Simulation summary

Within LAK, ordered CaHf0.5Ti0.5O3 (#87) (+1.6% uniaxial strain along [100]) is found to have a calculated band gap of 3.63 eV.
KMnCl3 (#221) (-3% biaxial strain in the (111) plane, other dimensions held) was studied in DFT-PBEsol (remark: doubtful), where its hole mass (harmonic mean over directions) equals 0.902 m_e.
Zn2Cd2S2SeTe (Fmm2) was studied in DFT-r2SCAN, where its density equals 5.131 g/cm³ and its mean distance to the nearest neighbour equals 2.471 Å.
Within DFT-HSE06, fcc Ir (-1.5% biaxial strain in the (110) plane) is found to have a density of states within about 0.2 eV of the Fermi level of 0.647 states/eV per atom and a mean Fermi velocity of 10.49 10⁵ m/s.
Within DFT-PBEsol, UWB4 (Cmmm) (+1% biaxial strain in the (001) plane) is found to have a lattice constant a of 7.387 Å, a lattice constant b of 9.420 Å, a lattice constant c of 3.569 Å, a density of 12.44 g/cm³, a mean distance to the nearest neighbour of 1.992 Å and a shortest distance from U to its first shell of neighbours of 2.650 Å.
La3PtPd8 (R-3m) was studied in PET-OMAD-S (machine-learned potential) (remark: without LO-TO splitting), where its highest zone-center phonon equals 247 cm-1.
Within DFT-r2SCAN, CaHfNb2O8 (#119) is found to have an onset of strong absorption (10 per μm) of 4.834 eV, a reflectance at 589 nm of 13.30 %, a refractive index at 589 nm of 2.148, an extinction coefficient at 589 nm of 0.000, a refractive index at 193 nm of 2.417 and an extinction coefficient at 193 nm of 1.006.
VW3C2N2 (#156) was studied in DFT-PBEsol, where its formation energy equals -0.43 eV/atom.
ordered In0.25Ga0.75Sb0.5As0.5 (#156) (+2.4% uniaxial strain along [1-100]) was studied in PET-MAD-S 1.6 (machine-learned potential), where its energy relative to the unstrained cell equals 3.698 meV/atom and its uniaxial stress, positive in tension equals 1.792 GPa.
Within DFT (LDA), borazine (BNH2) is found to have a hole mass (harmonic mean over directions) of 6.179 m_e.
CdSc2SnO6 (#146) (on the lattice of MgSc2SnO6) was studied in DFT-PBEsol, where its elastic constant C13 equals 164.9 GPa, its elastic constant C33 equals 256.3 GPa, its elastic constant C44 equals 67.82 GPa, its Poisson's ratio (Hill average) equals 0.366, its longitudinal speed of sound in a polycrystal equals 7.133 km/s and its transverse speed of sound in a polycrystal equals 3.283 km/s.
Within DFT-r2SCAN, C4Br6 (#12) (remark: doubtful) is found to have an electron effective mass of 1.79 m_e.
Within vdW-DF2, Ca2PtAu (#38) (-1.2% uniaxial strain along [100]) is found to have a volume of 25.8 Å³/atom.
C6H8N2 (P21/c) (at 6 GPa) was studied in GW (G₀W₀@r²SCAN), where its calculated smallest direct gap equals 4.716 eV.
Au6InO8 (#225) was studied in rSCAN (remark: doubtful: it includes the strain energy of another functional's geometry), where its formation energy equals -0.32 eV/atom.
Within PET-OMat-S (machine-learned potential), PbGe3 (P-4m2) (-0.5% biaxial strain in the (110) plane) is found to have a volume of 28.4 Å³/atom.